Computed values

| crystal | case | functional | remark | segregation energy from a substitutional site in bulk WSi2 (negative if bound) (most stable site) [eV] |
|---|---|---|---|---|
| Mg substituting for Si at the (211) twin boundary in C11b WSi2 | 1 solute atom per 0.85 nm² | DFT-PBEsol | not checked against measurements | -1.10 |